First-principles data

At the rev-vdW-DF2 level, CH3 adsorbed on Ru(0001) precovered with 2.5 acac per nm² (1.59 nm² cell, acac: acetylacetonate) (remark: this method missed its lab check on clean surfaces; the clean surface's cell may differ in width) shows a shift in adsorption energy vs. the clean surface (positive if weaker) of 0.03 eV.
According to r2SCAN+rVV10//rev-vdW-DF2, Si2Cl6 adsorbed on Si-terminated CoSi2(111) precovered with 5.4 Co per nm² (1.12 nm² cell) (remark: the same calculation in rev-vdW-DF2 missed its lab check on clean surfaces; may include the slab's own magnetism; it binds differently on the clean surface) has a shift in adsorption energy vs. the clean surface (positive if weaker) of -0.59 eV.